Calculated properties

Compound	Symmetry	Theory	Bulk elastic modulus [GPa]
PbGe3	#160	GGA-PBEsol	51
Ga2AlP2As	Cm	LDA	86